{"compound": "Ni4TiGeO8", "space_group": "#216", "system": "+1.5% (111) biaxial strain", "method": "DFT-PBE", "magnetic moment [μB per atom]": 0.6}